DFT (r2SCAN) predicts that Sc₄TiVNi₆ (C2/m, monoclinic) has a mean first-shell distance ⟨R⟩ for the Ni site of 2.821 angstrom.